First-principles data

| Formula | Space group | System | Functional | Remark | Result |
|---|---|---|---|---|---|
| (100) monoclinic Zn₄Ga₅Al₂ surface | C2/m, No. 12 | thickness t = 10.4 Å | optB86b-vdW | - | work function φ 4.20 eV |
| inverse spinel NiFe₂O₄ | Imma, No. 74 | - | DFT (r2SCAN) | - | cell parameter a 5.929 Å; b 5.959 Å; c-axis length 8.351 Å |
| L12 VPd₃ | - | - | DFT-PBEsol | - | mean density of states in a window of roughly ±0.4 eV centred on E_F 1.005 states/eV per atom; DOS spin polarization near E_F 75.94 %; maximum local spin moment 1.321 μ_B |
| rhombohedral HgZn₄S₃Te₂ | R3m, No. 160 | - | DFT (r2SCAN) | - | cell parameter a 4.097 Å; c-axis length 50.31 Å; density ρ 5.540 g/cc; average nearest-neighbor distance 2.433 Å; shortest interatomic contact 2.308 Å |
| (100) orthorhombic Hf₃CoGe₂ surface | Pnma, No. 62 | thickness t = 15.8 Å | HSEsol | - | work function φ 4.30 eV |
| Cs2GeCl5Br | I4mm | - | hybrid DFT (HSE06) | - | computed lowest direct bandgap 3.237 eV |
| ilmenite NiTiO₃ | R3̄, No. 148 | Pd substituting for Ni, 1 in every 8 substituted | LDA+U | not the ground state; doubtful: a missing or small moment may come from starting with too little spin, or none | M_tot per cell 14.03 μ_B |
| tetragonal TiTaNiAl₅ | P4/mmm, No. 123 | - | DFT (r2SCAN) | - | mean density of states in a window of roughly ±0.4 eV centred on E_F 0.623 states/eV per atom; DOS spin polarization near E_F 6.41 %; maximum local spin moment 0.595 μ_B |
| weberite-type Y₃TaO₇ | C222₁, No. 20 | - | DFT-PBEsol | - | bulk modulus 146 GPa |
| tetragonal SrPt₂GaAl | I4̄m2, No. 119 | Pd substituting for Pt, 1 in every 10 substituted | DFT (r2SCAN) | - | ΔE_sub 0.65 eV |
| tetragonal YSc₂Rh₃ | P4/mmm, No. 123 | - | AM05 | - | mean density of states in a window of roughly ±0.4 eV centred on E_F 0.464 states/eV per atom |
| CdZn3STe3 | Pmm2 | Bi substituting for Te (next to 2 Cd and 2 Zn), 1 in 12 | LC-ωPBE | - | computed largest energy gap near the Fermi level 4.749 eV; computed highest occupied to lowest unoccupied eigenvalue gap 4.749 eV; M_tot per cell 1 μ_B; maximum local spin moment 0.286 μ_B |
| Sc2BiSbTe6 | Pm | - | hybrid DFT (HSE06) | - | computed bandgap 1.06 eV |
| Mg2AgGeTe4 | I-42m | neutral Mg interstitial, 32-atom cell, from the pure elements | hybrid DFT (HSE06) | doubtful: it includes the strain energy of another functional's geometry | energy of formation -1.58 eV |
| trigonal TaWMo₂N₄ | P3̄m1, No. 164 | Bi substituting for Mo, 1 in every 8 substituted | SevenNet-0 (machine-learned potential) | - | ΔE_sub 4.17 eV |
| (101) tetragonal Hf₅RhSb₂ surface | I4/mcm, No. 140 | thickness t = 7.3 Å | hybrid DFT (HSE06) | - | mean density of states in a window of roughly ±0.2 eV centred on E_F 0.585 states/eV per atom |
| EuZn2Sn2 | P4/nmm | (100) surface, 4.5 Å film | hybrid DFT (HSE06) | - | maximum local spin moment 6.992 μ_B |
| orthorhombic Ba₅Ag₂Sn | Fmmm, No. 69 | Pb substituting for Ag, 1 in every 8 substituted | DFT (r2SCAN) | - | ΔE_sub -1.30 eV |
| (0001) hexagonal Ag₃Te surface | P6₃/mmc, No. 194 | thickness t = 9.5 Å | mBEEF | doubtful: it includes the strain energy of another functional's geometry | surface energy 0.46 J/m2 |
| monoclinic AgCuNiSn | P2₁/m, No. 11 | neutral Cu vacancy, supercell size: 32 atoms | DFT (r2SCAN) | - | avg. 1NN radial relaxation around the defect (+ outward, − inward) -0.037 Å; maximum host-atom displacement Δr_max 0.180 Å |
| (100) tetragonal BaSr₃Pd surface | I4mm, No. 107 | thickness t = 12.1 Å | DFT-PBEsol | - | surface energy 0.41 J/m2 |
| (112̄0) trigonal HgBiAs surface | P3m1, No. 156 | thickness t = 10.2 Å | DFT-PBEsol | - | mean density of states in a window of roughly ±0.2 eV centred on E_F 0.116 states/eV per atom |
| SrRu2O6 | P-31m | Ir substituting for Ru, 1 in 6 | M08-HX | - | M_tot per cell 1 μ_B; maximum local spin moment 2.365 μ_B |
| (010) monoclinic HfZr₃S₆ surface | C2/m, No. 12 | thickness t = 5.3 Å | DFT-PBEsol | - | surface energy 0.73 J/m2 |